MACE-MPA-0 (machine-learned potential) predicts that ZB indium arsenide (-4.5% biaxial (001) strain at constant perpendicular cell length) has a lowest zone-centre optic mode frequency (negative when imaginary) of 233.6 cm^-1.
HSEsol+SOC predicts that rock salt cesium fluoride has a calculated direct gap E_g,dir of 7.367 eV.
DFT (PBE) predicts that HgZnSTe in R3m has a lowest zone-centre optic mode frequency (negative when imaginary) of 31.81 cm^-1.
RPBE predicts that InBAs2 in P3m1 has a mean atomic volume of 21.7 Å^3/atom.
DFT (PBEsol) gives wurtzite AlN in P63mc (+3.6% biaxial strain in the (0001) plane) a strain perpendicular to the (0001) plane of -2.479 %.
DFT (PBE) gives TiZrSr₂O₆ in I4/m (ε_biax = +1.5% in the (110) plane) a length of lattice vector c of 8.279 Å, a theoretical density of 5.066 g/cm^3, a mean distance to the closest neighbouring atom of 2.134 Å, a shortest Zr–neighbor distance in the first coordination shell of 2.088 Å, a longest Zr bond length in the first coordination shell of 2.123 Å and a strain perpendicular to the (110) plane of -0.860 %.
DFT (PBE) predicts that Al₄AsSb₃ in R3m (ε_biax = +2% in the (0001) plane) has a mean atomic volume of 29.5 Å^3/atom.
DFT (LDA) gives AuAl in Fd-3m (on the lattice of LiAl) a DOS within ~0.2 eV of E_F of 0.531 states/eV per atom and a Fermi velocity averaged over the Fermi surface of 7.532 10⁵ m/s.
BLYP gives LaLiCs₂F₆ in Fm-3m (remark: doubtful) a hole effective mass m_h* harmonically averaged over directions of 4.591 m0.
GLLB-SC predicts that boron nitride in P-6m2 (ε_biax = +3% in the (0001) plane) (remark: doubtful) has a hole effective mass m_h* harmonically averaged over directions of 1.597 m0.
DFT (PBEsol) gives Mo₂RuSi₆ in P-3m1 (P = 6 GPa) a mean atomic volume of 14.7 Å^3/atom.
PBE+D3(BJ) gives NbInS₄ in P-6m2 (under uniaxial strain of +3% in the [11-20] direction) a cell length a of 3.396 Å, a length of lattice vector c of 11.85 Å, a theoretical density of 4.621 g/cm^3, a mean distance to the closest neighbouring atom of 2.540 Å, a shortest Nb–neighbor distance in the first coordination shell of 2.482 Å and a longest Nb bond length in the first coordination shell of 2.502 Å.